Tc–Ag pair (neutral atoms, isolated), lowest electronic state found, spin-unrestricted by scalar-relativistic LDA (remark: unlike r2SCAN's) => twice the total spin projection (2S_z) at 1.5 Å 2
gaseous CFBrI⁺, singlet, cation of: bromofluoroiodomethyl radical by ωB97X-D3(BJ) => zero-point energy 0.235 eV